Computed values

We ran optB88-vdW//rev-vdW-DF2 on the surface reaction Ta(NH)Br5(ads) → Ta(HBr)NBr4(ads) on N-terminated ε-TaN(10-11) (remark: the same calculation in rev-vdW-DF2 missed its lab check; only an estimate, as no saddle converged) and found that its activation barrier from the adsorbed reactant is 1.17 eV.

When a C atom (in C4H10AlO4; bonded to 3 H and C; one of 2 alike) of the adsorbed product of the step O-AlMe(OiPr)* + O3 → O-Al(OiPr)(OOOMe)* (earlier: AlMe2(OiPr) monomer binds at O-H and loses Me as CH4) on α-cristobalite SiO2(101) surface with 4.9 single silanol groups per nm² (θ = 0.61 nm⁻²) is calculated with r2SCAN+rVV10 (remark: the product may have lower forms), the bond length C-H is 1.09 Å, the bond length C-C is 1.52 Å and the height above the adsorbate-free surface's top heavy atom is 1.5 Å.